First-principles data

LAK on r2SCAN geometries gives an H atom (neighbours Zn at 1.71 Å (which has 3 O), Zn at 2.00 Å (5 O); nearest O at 2.22 and 2.42 Å) with the most spin in its sphere at interstitial H (charge 0; as H on metal; nearest metals Zn at 1.7 Å, Zn at 2.0 Å, Ga at 2.7 Å, Zn at 2.9 Å and In at 3.2 Å) in amorphous InGaZnO4 (remark: a learned potential made the glass; this form is never the stable one in HSE06) a net s spin on the atom (in its PAW sphere) of 0.229 electrons.
binary-encounter-Bethe (BEB) theory on Hartree-Fock orbitals with an ωB97M-V threshold gives gaseous ZnEt(NH2) (name: amido(ethyl)zinc) (remark: not checked against measurements) a total electron-impact ionization cross section at 70 eV of 11.1 Å², a total electron-impact ionization cross section at 100 eV of 11.0 Å², a total electron-impact ionization cross section at 200 eV of 9.07 Å², a total electron-impact ionization cross section at 500 eV of 5.64 Å² and a total electron-impact ionization cross section at 1000 eV of 3.54 Å².
binary-encounter-Bethe (BEB) theory on Hartree-Fock orbitals with an ωB97M-V threshold gives gaseous Rh(NO) (name: nitrosylrhodium) (remark: not checked against measurements; its ionization threshold is unsure; Hartree-Fock's electronic state may differ from DFT's) an electron-impact ionization rate coefficient (Maxwellian electrons, kT = 2 eV) of 5.4e-16 m³/s, an electron-impact ionization rate coefficient (Maxwellian electrons, kT = 3 eV) of 3.3e-15 m³/s, an electron-impact ionization rate coefficient (Maxwellian electrons, kT = 5 eV) of 1.7e-14 m³/s and an electron-impact ionization rate coefficient (Maxwellian electrons, kT = 10 eV) of 7.2e-14 m³/s.
optB88-vdW//rev-vdW-DF2 gives Cl atom transfer from adsorbed SiClI2 to the Si-terminated CoSi2(111) surface, leaving SiI2* (remark: the same calculation in rev-vdW-DF2 missed its lab check) an activation barrier from the adsorbed reactant of 0.30 eV.
DD-RSH-CAM predicts that Ga at the Mo position in 3R-MoS2 (R3m) (remark: this method missed its lab check on levels) has a zero phonon line (electron capture at charge 0) of 1.07 eV, a relaxation energy (electron capture at charge 0) of 0.06 eV, an emission peak if radiative (electron capture at charge 0) of 1.01 eV and an emission width at 300 K (electron capture at charge 0) of 0.14 eV.
HSE06-D3(BJ)//r2SCAN+rVV10 with a CCSD(T) cluster correction predicts that the etch step (*N)2(*NH)Si(OH) + H2O(g) → (*N)2Si(OH)2···*NH2 (H2O adding across the Si-N back bond (to *NH)) on β-Si3N4(0001) with 6.0 × 10¹⁴ OH/cm² and 6.0 × 10¹⁴ NH/cm² (cell area 1.50 nm²) (remark: not checked against measurements; the surface is metastable, as it has a lower form) has an adsorption energy before reaction (negative if bound) of -0.54 eV and a reaction energy (from the separated reactants to the product) of 1.03 eV.
PBE0-D3(BJ) on r2SCAN+rVV10 geometries predicts that the reaction Zr-O + HCl → Zr-Cl + H-O of one molecule with one Zr-O bond in glassy ZrO2 (one bond selected for low TS and product energies, r = 1.94 Å, CN(attacked Zr) = 6 O, CN(leaving O) = 2 Zr, angle at the leaving atom 150°) (remark: a learned potential made the glass; the molecule falls apart with no barrier) has a calculated gap of the cell at Γ (in the product) of 5.95 eV.
r2SCAN+rVV10 gives the reaction HCl(g) → Cl(surface) + 1/2 H2(g) on Al(110) slab, initially bare, with Cl surface coverage of 17.8 atoms per square nanometre (0.90 nm² supercell) (remark: this method missed its lab check; a rebuilt layer, which a real surface needn't reach) a mean reaction energy (from zero up to this coverage) of -1.40 eV.